Computed values

| Crystal | Symmetry | Functional | Refractive index at 589 nm normal to the bc plane | Refractive index for 589 nm light polarised parallel to the b-axis | Refractive index n in the crystallographic c direction at λ = 589 nm |
|---|---|---|---|---|---|
| monoclinic Rb₂Re₃Se₆ | C2/c | r²SCAN+rVV10 shifted to the HSE06 gap | 3.25 | 3.32 | 3.36 |